{"compound": "Na₂O₄W", "space_group": "I4̄2m, tetragonal", "method": "a learned potential, which relaxed it where DFT didn't", "volume, as a learned potential alone relaxes it [Å³ per atom]": 18.73, "formation energy, as a learned potential alone relaxes it [eV per atom]": -2.221, "energy above rivals, as a learned potential alone relaxes it [meV per atom]": 86}
{"compound": "C₂H₄O₂Se", "space_group": "P2₁, monoclinic", "method": "r2SCAN+D3", "density [g/cm³]": 2.08}
{"compound": "LiB", "space_group": "P6/mmm", "method": "r2SCAN meta-GGA", "volume [Å³ per atom]": 12.5}
{"compound": "B₄DyRu", "space_group": "Cmmm, orthorhombic", "method": "DFT (PBE)", "shear modulus [GPa]": 183.6, "Young's modulus [GPa]": 434}
{"compound": "AuKS₂", "space_group": "Cmcm, orthorhombic", "method": "r2SCAN meta-GGA", "calculated least direct gap [eV]": 1.82}
{"compound": "BrIPt", "space_group": "Pc, monoclinic", "method": "r2SCAN+D4", "net moment [μB per atom]": 0.00}
{"compound": "AlV5O10", "space_group": "P-1", "method": "r2SCAN+U", "energy of formation [eV per atom]": -2.64}
{"compound": "MgHf2O5", "space_group": "C2/m", "method": "HSE06 hybrid DFT", "calculated least direct gap [eV]": 5.94, "density [g/cm³]": 7.75, "energy above competing phases [meV/atom]": 137}